Q: What does r²SCAN give for IrCoGeSi [P2_1, No. 4]?
A: The volume is 12.9 Å3/atom.